## rhombohedral Zn$_{2}$Ge$_{2}$C$_{3}$ [R3m]
SevenNet-l3i5 (machine-learned potential) results
formation enthalpy: 0.7 eV per atom

## orthorhombic ordered PbS$_{0.25}$Se$_{0.75}$ [Pmm2], relaxed from a Pmm2 structure
MS2 results
remark: doubtful: it includes the strain energy of another functional's geometry
formation enthalpy: -0.5 eV per atom